Computed values

formula  case  theory  remark  energy of the parent bulk crystal relative to the bulk monoclinic (P21/c) phase [meV per cation]
substrate-free Hf0.5Zr0.5O2 film 6 cation layers thick, cut parallel to the (001) plane of the tetragonal P42/nmc crystal  indexed on a 3.6 × 3.6 × 5.2 Å cell, Hf and Zr in alternate planes, with 1 HF taken up on each face per 26 Å² cell  r2SCAN+rVV10  not checked against measurements  94.5
freestanding ZrO2 membrane with (111) faces and 5 cation layers, derived from the polar oIII polymorph (Pca2_1)  polar axis c, 1×2 cell, with 3 × (OH⁻ added on the positive face and H⁺ added on the negative face) per 92 Å² cell  one-shot HSE06 on r2SCAN+rVV10 orbitals and geometries  not checked against measurements  62.4
freestanding HfO2 membrane with (001) faces and 6 cation layers, derived from the polar oIII polymorph (Pca2_1)  polar axis c, with 2 NH3 taken up on each face per 26 Å² cell, faces named by its polarization as cut  r2SCAN+rVV10  not checked against measurements  44.8